- antipolar orthorhombic (Pbca) Hf0.5Zr0.5O2 with Sc on 6.25% of the cation sites and P on 6.25% of the cation sites, stress-free, one quasi-random Hf14Zr14Sc2P2O64 cell: r2SCAN+rVV10 effective coordination number of Sc 5.9, mean bond length of Sc 2.127 Å, effective coordination number of Hf 6.6, mean bond length of Hf 2.126 Å, effective coordination number of Zr 6.5, mean bond length of Zr 2.137 Å
- monoclinic P21/c ZrO2 with 12.5% cation-site Sc doping and 3.12% of O sites vacant for charge compensation, on a (001) polar-phase template at +2% epitaxial strain, in its own energetically favored orientation, one Zr28Sc4O62 quasirandom configuration: r2SCAN+rVV10 effective coordination number of Sc 6.1, mean bond length of Sc 2.122 Å, effective coordination number of Zr 6.5, mean bond length of Zr 2.133 Å, effective coordination number of O 3.4, mean bond length of O 2.134 Å